Calculated properties

| Formula | Case | Theory | Remark | min. O-Al bond distance [Å] | Longest O-Al bond distance [Å] | Substrate–adsorbate bond distance d(O–Ti) [Å] | Accepted H-bond length (H···acceptor, O donor) [Å] |
|---|---|---|---|---|---|---|---|
| α-Al$_{2}$O$_{3}$ (0001) (hydroxylated, bridging OH: 15.3 nm⁻²) | surface O atom (bonded to 2 Al, and to Ti of the adsorbate; accepting an H bond from O; level with the adsorbate-free surface's top heavy atom) beside the adsorbed product of the step O-H* + TiCl4 → O-TiCl3* + HCl, surface coverage 0.73 nm⁻² | r2SCAN+rVV10 | the product may have lower forms | 1.86 | 1.99 | 1.82 | 2.27 |